Computed values

We ran RS-DDH on a Ti_Ga center in wurtzite GaAs (substitution level 1/24) and found that its calculated E_LUMO − E_HOMO is 1.055 eV, its net spin magnetisation per cell is 1 μB and its largest on-site spin moment is 0.831 μB.

When a (11-20)-oriented surface of MoGe2 (#180) (8.8 Å slab) is calculated with AM05 (remark: doubtful: it includes the strain energy of another functional's geometry), the surface energy σ is 1.6 J/m².

When a (100)-oriented surface of CaMgPt2Al (#119) (8.2 Å slab) is calculated with r2SCAN+D3(BJ), the calculated E_gap is 0.0 eV.

When a Mn_Mg center in MgZr6Al (#123) (substitution level 1/4) is calculated with PBEsol (remark: doubtful), the net spin magnetisation per cell is 3.887 μB.

When a neutral Ar_i center in BaPtAs2O8 (#12) (36-site supercell) is calculated with PBEsol, the calculated max. energy gap near E_F is 1.601 eV and the calculated E_LUMO − E_HOMO is 1.601 eV.

When a neutral F_i center in SrRhF6 (#166) (24-site supercell, all Δμ = 0 relative to the elemental phases) is calculated with r²SCAN (remark: doubtful: the reference from which the result counts may be unsound), the defect formation energy is 0.4 eV.

We ran OFR2 on ScSb (#194) and found that its calculated E_gap is 0.0 eV.

When HgMoNiIr (I4/mmm) is calculated with PBEsol+DMFT, the max. long-lived d moment (PM state) is 0.103 μB, the largest instantaneous d-shell moment m_inst is 1.768 μB and the quasiparticle mass enhancement 1/Z is 1.183.

When a S_O center (5-fold site) in Sr2NiPoO6 (#12) (substitution level 1/18) is calculated with PBEsol0 (remark: doubtful), the calculated max. energy gap near E_F is 1.241 eV and the calculated E_LUMO − E_HOMO is 1.241 eV.

We ran r2SCAN+D3(BJ) on a neutral Vac_S center (site 6 of 8) in NbWV2S8 (#156) (36-site supercell, all Δμ = 0 relative to the elemental phases) and found that its defect formation energy is 1.6 eV.

When Ca2Pt7GaP3 (#22) is calculated with optB88-vdW, the electronic density of states near the Fermi level (within about 0.4 eV) is 0.336 states/eV per atom.

When SrAu2P (#119) is calculated with r²SCAN, the lowest ω_opt(Γ) (< 0 if imaginary) is 65.66 1/cm.